Q: What does TPSS give for a sheet of GeCrTe3?
A: The E_vac − E_CBM is 4.56 eV.

Q: What does SCAN give for a two-dimensional (2D) nanosheet of ordered Hf0.5Zr0.5Se2?
A: The E_vac − E_CBM is 5.09 eV.

Q: What does GGA-PBE give for a sheet of WMoO6 (-1.5% biaxial strain in its plane) (remark: doubtful)?
A: The E_vac − E_CBM is 6.93 eV.

Q: What does LDA give for a two-dimensional (2D) nanosheet of ordered Sb2S1.5Se1.5 (in-plane strain: -1%, biaxial) (remark: doubtful)?
A: The E_vac − E_CBM is 4.53 eV.

Task: estimate the HSE06@PBE result for a sheet of CdHgBr4 (+3.2% uniaxial strain in its plane, at right angles to a shortest lattice vector, other dimensions held).
Answer: E_vac − E_CBM 4.70 eV

Q: What does LDA give for a sheet of BN (+2.4% uniaxial strain along a shortest lattice vector)?
A: The E_vac − E_CBM is 1.57 eV.

Task: estimate the r²SCAN result for a sheet of GeBiInTe4 (remark: doubtful).
Answer: E_vac − E_CBM 5.09 eV

Task: estimate the GGA-PBEsol result for a two-dimensional (2D) nanosheet of Ge2In2S5.
Answer: E_vac − E_CBM 5.31 eV

Task: estimate the rev-vdW-DF2 result for a sheet of WTe2.
Answer: E_vac − E_CBM 3.67 eV

Task: estimate the HSE06@PBE result for a two-dimensional (2D) nanosheet of WMoSeS2Te (remark: doubtful).
Answer: E_vac − E_CBM 4.13 eV

Q: What does GGA-PBE give for a two-dimensional (2D) nanosheet of BiSbSeTe2 (remark: doubtful)?
A: The E_vac − E_CBM is 4.56 eV.

Task: estimate the r²SCAN result for a two-dimensional (2D) nanosheet of indium(II) selenide (uniaxially strained in-plane by +2.4%, normal to a shortest lattice vector).
Answer: E_vac − E_CBM 4.51 eV